DFT results

1. Ag₂AuTlTiTe₄ (space group P4̄2m): HSE volume per atom 33.8 Å3/atom